Computed values

Crystal; Case; Method; Remark; Result
a-Si3N4 with 4.3 NH2/nm² and 4.3 NH/nm²; "reaction [C4H10O3Si]H* + HfCp(NMe2)3 → [C4H10O3Si]Hf(C5H5)(NMe2)2* + HNMe2 (HfCp(NMe2)3 = (cyclopentadienyl)tris(dimethylamido)hafnium) at a full inhibitor layer of butyltrihydroxysilane (bound by Si(nBu)(OH)3 + NH2* → SiC4H11O3* + NH3; 3.4 per nm²), 1.16 nm² cell, gas at 10 Pa"; transition-state theory on optB88-vdW//r2SCAN+rVV10; "not checked against measurements; an unconfirmed saddle; its edge-sharing tetrahedra may be unusually reactive; one patch of a glass that a learned potential made; the slab has a lower form; with estimated vibrations"; "Arrhenius activation energy of the surface reaction starting from the adsorbed state at 250 °C 0.78 eV; log k (base 10, k in s⁻¹) for the surface reaction from the adsorbed state at 250 °C 1.5; log10 of the back-reaction rate constant in s⁻¹ at 250 °C 10.0; lg of the reactive collision probability at the surface at 250 °C -8.7"
Si(100)-(2×1) with two H per dimer, one on each dimer atom; "reaction Si-H* + MoO2Cl2 → Si-Cl* + MoHO2Cl at a full inhibitor layer of butylphosphonic acid (bound by BuPO3H2 + H* → PC4H10O3* + H2; 5.1 per nm²), less one molecule per cell,, 1.18 nm² cell, gas at 10 Pa"; transition-state theory on HSE06-D3(BJ)//r2SCAN+rVV10; "not checked against measurements; from a constrained structure, not a true saddle; with estimated vibrations"; "Arrhenius activation energy of the surface reaction starting from the adsorbed state at 400 °C 1.42 eV; log k (base 10, k in s⁻¹) for the surface reaction from the adsorbed state at 400 °C 2.6; log10 of the back-reaction rate constant in s⁻¹ at 400 °C 5.3; lg of the reactive collision probability at the surface at 400 °C -8.4"
bare (110) face of tungsten; "reaction Mo(NtBu)2(NMe2)2 → Mo(NtBu)2(NMe2)* + NMe2* (Mo(NtBu)2(NMe2)2 = bis(tert-butylimido)bis(dimethylamido)molybdenum) at a full inhibitor layer of aniline (bound by aniline → C6H6N* + ½ H2; 2.0 per nm²), less one molecule per cell,, 1.48 nm² cell, gas at 10 Pa"; transition-state theory on rev-vdW-DF2//r2SCAN+rVV10; "not checked against measurements; with estimated vibrations"; "Arrhenius activation energy of the surface reaction starting from the adsorbed state at 250 °C 0.49 eV; log k (base 10, k in s⁻¹) for the surface reaction from the adsorbed state at 250 °C 8.4; log10 of the back-reaction rate constant in s⁻¹ at 250 °C 2.9; lg of the reactive collision probability at the surface at 250 °C 0.0"
bare (100) face of TiN; "reaction MoO2Cl2 → MoO2Cl2* (between the inhibitors) at a full inhibitor layer of benzotriazole (bound by benzotriazole → C6H4N3* + ½ H2; 5.0 per nm²), less one molecule per cell,, 1.78 nm² cell, gas at 10 Pa"; transition-state theory on optB88-vdW//r2SCAN+rVV10; "not checked against measurements; from a constrained structure, not a true saddle; its electronic state is in doubt; the top may be a constrained point on the way into the layer; with estimated vibrations"; "Arrhenius activation energy of the surface reaction starting from the adsorbed state at 400 °C 1.07 eV; log k (base 10, k in s⁻¹) for the surface reaction from the adsorbed state at 400 °C 2.9"
amorphous Ta2O5 surface with an OH density of 4.7 nm⁻²; "reaction O-H* + Hf(NMe2)4 → O-Hf(NMe2)3* + HNMe2 (Hf(NMe2)4 = tetrakis(dimethylamido)hafnium) at a full inhibitor layer of bis(dimethylamino)dimethylsilane (bound by SiMe2(NMe2)2 + H* → SiC4H12N* + C2H7N; 3.1 per nm²), less one molecule per cell,, 1.27 nm² cell, gas at 10 Pa"; transition-state theory on rev-vdW-DF2//r2SCAN+rVV10; "not checked against measurements; from a constrained structure, not a true saddle; one patch of a glass that a learned potential made; the slab has a lower form; with estimated vibrations"; "Arrhenius activation energy of the surface reaction starting from the adsorbed state at 250 °C 0.43 eV; log k (base 10, k in s⁻¹) for the surface reaction from the adsorbed state at 250 °C 4.3; log10 of the back-reaction rate constant in s⁻¹ at 250 °C 6.9; lg of the reactive collision probability at the surface at 250 °C -9.6"
amorphous HfO2 surface with an OH density of 6.7 nm⁻²; reaction O-H* + TiCl4 → O-TiCl3* + HCl, 1.19 nm² cell, gas at 10 Pa; transition-state theory on rev-vdW-DF2//r2SCAN+rVV10; "this method missed its lab check on sticking probabilities; includes a surface proton's move; one patch of a glass that a learned potential made; the adsorbed molecule has a nearly broken bond"; "Arrhenius activation energy of the surface reaction starting from the adsorbed state at 250 °C 0.62 eV; log k (base 10, k in s⁻¹) for the surface reaction from the adsorbed state at 250 °C 6.9"
amorphous Al2O3 surface with an OH density of 7.2 nm⁻²; "reaction C3H9OSi* + H2 → C3H10OSi + H* at a full inhibitor layer of (dimethylamino)trimethylsilane (bound by SiMe3(NMe2) + H* → SiC3H9* + C2H7N; 2.7 per nm²), 1.11 nm² cell, gas at 10 Pa"; transition-state theory on rev-vdW-DF2//r2SCAN+rVV10; "r2SCAN+rVV10 missed its lab check on layers' densities and losses; one patch of a glass that a learned potential made; the slab has a lower form"; "Arrhenius activation energy of the surface reaction starting from the adsorbed state at 250 °C 1.98 eV; log k (base 10, k in s⁻¹) for the surface reaction from the adsorbed state at 250 °C -8.8; log10 of the back-reaction rate constant in s⁻¹ at 250 °C 10.3; lg of the reactive collision probability at the surface at 250 °C -21.1"
amorphous SiO2 surface with an OH density of 4.1 nm⁻²; "reaction [C11H19O2]* + RuO4 → [C11H19O2]O2RuO2* at a full inhibitor layer of 2,2,6,6-tetramethyl-3,5-heptanedione (enol) (bound by Hthd + OH* → C11H19O2* + H2O; 1.4 per nm²), 1.45 nm² cell, gas at 10 Pa"; transition-state theory on rev-vdW-DF2//r2SCAN+rVV10; "not checked against measurements; one patch of a glass that a learned potential made; the reference layer relaxed to a lower form; the slab has a lower form; with estimated vibrations"; "Arrhenius activation energy of the surface reaction starting from the adsorbed state at 250 °C 0.54 eV; log k (base 10, k in s⁻¹) for the surface reaction from the adsorbed state at 250 °C 6.5; log10 of the back-reaction rate constant in s⁻¹ at 250 °C 2.1; log10(forward TOF / s⁻¹) at 250 °C, without the back reaction -2.5"